Simulation summary

## Ge5As2Te8 (P-3m1)
HSE06 with spin–orbit coupling results
largest principal hole effective mass: 5.2 m_e
m*_DOS,h: 0.17 m_e
VB effective density of states at 300 K: 1.8e+18 cm^-3

## InCuMg2 (Amm2)
r2SCAN results
first-neighbor distance r(Cu–In): 2.67 angstrom
first-neighbor distance r(Mg–Cu): 2.73 angstrom

## In2Se3 (R-3c)
r2SCAN+rVV10 results
electron occupation of the 5s subshell per indium atom: 1.0
band center ε_5s − EF of occupied In states: -5.59 eV
electron occupation of the 5p subshell per indium atom: 1.6
electron occupation of the 4p subshell per selenium atom: 4.5
band center ε_4p − EF of occupied Se states: -2.07 eV

## Hg4CdAs2I4 (P21)
r2SCAN+rVV10 results
computed energy gap: 1.09 eV

## Bi5Au4Mg (C2/m)
r2SCAN+rVV10 results
computed band gap with SOC: 0.00 eV

## SnNi6La12 (Im-3)
r2SCAN results
CIE 1976 lightness: 79
colour parameter a*: 0.00
b* value: 3
C*: 3

## TiZr4Sc (P-1)
r2SCAN results
mean atoms-in-molecules (AIM) charge on Sc: 1.11 e
mean atoms-in-molecules (AIM) charge on Zr: -0.29 e
mean atoms-in-molecules (AIM) charge on Ti: 0.05 e

## Fe2CoF8 (I-42m)
r2SCAN+U results
mean atoms-in-molecules (AIM) charge on Co: 1.61 e
mean atoms-in-molecules (AIM) charge on Fe: 2.16 e
mean atoms-in-molecules (AIM) charge on F: -0.74 e

## Li2MnVP2O10H2 (P-1)
r2SCAN+U results
⟨V_Bader⟩(Li): 3.1 Å³
⟨V_Bader⟩(Mn): 7.8 Å³
⟨V_Bader⟩(V): 8.0 Å³
⟨V_Bader⟩(H): 1.7 Å³
⟨V_Bader⟩(P): 2.7 Å³
⟨V_Bader⟩(O): 14.3 Å³

## SnNaCsF6 (P312)
r2SCAN results
hole eff. mass (ab plane): 18 m_e
effective hole mass along the crystallographic c axis: 7.2 m_e

## VBaRbSe4 (P21/m)
r2SCAN+rVV10 results
mean atoms-in-molecules (AIM) charge on Rb: 0.83 e
mean atoms-in-molecules (AIM) charge on Ba: 1.45 e
mean atoms-in-molecules (AIM) charge on V: 1.42 e
mean atoms-in-molecules (AIM) charge on Se: -0.93 e

## Au3Sr3Ba (Cmcm)
r2SCAN results
⟨V_Bader⟩(Ba): 41.3 Å³
⟨V_Bader⟩(Sr): 26.8 Å³
⟨V_Bader⟩(Au): 46.7 Å³